First-principles data

1. Ti3Ga3Al2 (Pmmm): HSE06 calculated band gap 0.00 eV